Formula & Case & Theory & Remark & ²⁵Mg Fermi contact term a_iso [MHz] & Anisotropic ²⁵Mg hyperfine coupling constant b (A∥ = a + 2b) [MHz] \\
\hline
periclase (magnesia) & substitutional gallium impurity at the magnesium site adjacent to a substitutional gallium impurity at the magnesium site (Ga_Mg–Ga_Mg), charge -1, spin 1/2, about C2h symmetry, nucleus: Mg with 6 O at 2.01 to 2.12 Å, 4.45 Å from the atom with the most spin, mean of 2 alike & r2SCAN on HSE06 geometries & this charge is never the stable one; the isotropic part lacks core polarization & -2.65 & -0.26 \\